We ran r²SCAN+rVV10 on CaNi₄P₃ (P4/mmm) and found that its theoretical bandgap is 0.00 eV.
We ran HSE06 on FeNbTe₃ (P2₁/m) and found that its theoretical bandgap is 0.32 eV.